Crystal	Case	Functional	Remark	Result
thermal ALD of NiSi on Ni/Si-terminated NiSi(010) (axes b < a < c) from Ni(PF3)4, then SiH4	doses: 10 Pa for 2 s then 100 Pa for 10 s, with 5 s purges	a mean-field microkinetic model on optB88-vdW//rev-vdW-DF2 (worse than guessing on published processes)	this model missed its lab check; no growth of NiSi; that may be false, as this functional puts deposition too far uphill	net growth per cycle (GPC) of Ni at 400 °C 0.00 atoms/nm²; net growth per cycle (GPC) of Si at 400 °C 0.00 atoms/nm²
three-pulse Ni(iPr-dad)2 then O3 then H2 thermal ALD route to Ni on Ni(111)	doses: 10 Pa for 2 s then 100 Pa for 10 s then 100 Pa for 10 s, with 5 s purges, iPr-dad: 1,4-diisopropyl-1,4-diazabutadiene	a mean-field microkinetic model on rev-vdW-DF2 (worse than guessing on published processes)	this model missed its lab check; may miss an oxide, with no Hubbard U; the model has no sink for the precursor's carbon, so any that stays limits growth; self-limited growth, with solid C favoured	net growth per cycle (GPC) of Ni at 200 °C 0.34 atoms/nm²